Crystal & System & Theory & Remark & Change in adsorption energy relative to the clean surface (positive = weaker binding) [eV] \\
\hline
Ru(PhEt)(chd) adsorbed on Ru(10-15) precovered with 5.9 NH per nm² & 1.69 nm² cell, PhEt: ethylbenzene, chd: 1,3-cyclohexadiene & RPBE//rev-vdW-DF2 & the same calculation in rev-vdW-DF2 missed its lab check on clean surfaces; a bond is so stretched that an adsorbate may be little more than its pieces; the layer rearranges into a higher form than its reference, and a lower one may exist; an adsorbate's ring lies on the surface, and has nearly left its metal; it may split as it lands; an adsorbed state may be short-lived; the search may have missed a lower arrangement of the layer & 3.09 \\
CH3 adsorbed on the (211) face of rhodium with an existing adlayer of 1.7 acac/nm² & 1.78 nm² cell, acac: acetylacetonate & optB88-vdW//rev-vdW-DF2 & the same calculation in rev-vdW-DF2 missed its lab check on clean surfaces; the clean surface's cell may differ in width & -0.01 \\
Al(CH3)3 adsorbed on Al-terminated θ-CuAl2(001) precovered with 2.2 Me-amd per nm² & 1.83 nm² cell, Me-amd: N,N'-dimethylacetamidinate & rev-vdW-DF2 & this method missed its lab check on clean surfaces; the layer has a lower arrangement that the search missed; the clean surface's cell may differ in width & -0.15 \\
AlH(CH3)2(ads) on (Al,Rh)-terminated RhAl(110) with preadsorbed Al (15.8 nm⁻²) & simulation cell of 1.01 nm² in the surface plane & optB88-vdW//rev-vdW-DF2 & the same calculation in rev-vdW-DF2 missed its lab check on clean surfaces; a bond is so stretched that an adsorbate may be little more than its pieces; the clean surface was searched harder than the layer & 0.81 \\